Computed values

Within r2SCAN with HSE06 band edges, a vacant Se site (Va<sub>Se</sub>) in copper magnesium aluminum selenide (CuMg<sub>2</sub>AlSe<sub>4</sub>) in I-42m, tetragonal is found to have a number of singly occupied orbitals in the +2 charge state of 0.00, a number of singly occupied orbitals in the 0 charge state of 0.00 and a number of singly occupied orbitals in the -1 charge state of 1.

Within r2SCAN, a (0001)-oriented surface of magnesium rhodium tin oxide (MgRh<sub>2</sub>SnO<sub>6</sub>) in R3, rhombohedral (Rh-terminated, with 3 O and Mg beneath, from the bulk band edges) is found to have an ionization potential (IP) of 6.00 eV.